formula & symmetry & case & functional & surface energy [J/m²] \\
\hline
GaLa3OS5(0 0 1) & Pnma, no. 62 & - & r²SCAN & 0.6 \\
GeNi2PSr2(1 1 1) & P2_1, no. 4 & no spin & r²SCAN & 1.1 \\
CsBiO2 & R-3 & (11-20) surface & r2SCAN+rVV10 & 0.3 \\
HfOS & P213 & (221) surface & r2SCAN+rVV10 & 1.2 \\
Cu3MnP2(01-18) & R-3m, no. 166 & - & r²SCAN & 0.7 \\
Re3Sc2Si(0001) & P6_3/mmc, no. 194 & - & r²SCAN & 2.0 \\
chalcopyrite silver gallium disulfide(1 0 2) & I-42d, no. 122 & - & r2SCAN+rVV10 & 0.6 \\
L12 AuCu3(2 2 1) & Pm-3m, no. 221 & - & r²SCAN & 1.5 \\